formula & space group & system & method & result \\
\hline
In3As2Sb & Immm & +3% biaxial strain in the (001) plane, other dimensions held & r²SCAN+SOC & density of states within about 0.2 eV of the Fermi level 0.565 states/eV per atom \\
Co$_2$NiAl$_4$ & R-3m & - & optPBE-vdW & density of states within about 0.2 eV of the Fermi level 0.436 states/eV per atom \\
SrAl$_2$ & P6/mmm & same cell size and shape as SrGa$_2$ & PBEsol & density of states within about 0.2 eV of the Fermi level 0.533 states/eV per atom; mean Fermi velocity 5.071 10⁵ m/s; shear modulus (Hill average) 31.52 GPa; Young's modulus (Hill average) 80.60 GPa; elastic constant C11 127.1 GPa; elastic constant C12 63.31 GPa \\
Zr5Ni2Au & P-4m2 & - & r²SCAN & density of states within about 0.2 eV of the Fermi level 0.746 states/eV per atom \\